DFT results

hybrid DFT (HSE06) predicts that a (100) surface slab of Pd5Ni7 intermetallic (t_film ≈ 12 Å, surface ∥ parent {10-12}_hex, Fe replacing the outermost Pd) (remark: doubtful) has a work function of 4.4 eV.